amorphous Hf2Si2O5N2, reaction Hf-O + NH3 → Hf-NH2 + H-O of one molecule with one Hf-O bond, at one 2.24 Å bond picked for a low transition state, with the attacked Hf bonded to 6 O, and the leaving O to 1 Si and 2 Hf at angles of 98° and 142° to the bond, before the molecule comes by r2SCAN+rVV10 (remark: a learned potential made the glass) → atoms-in-molecules (AIM) charge on the Hf undergoing attack 2.64 e, partial charge (Bader) on the leaving O -1.51 e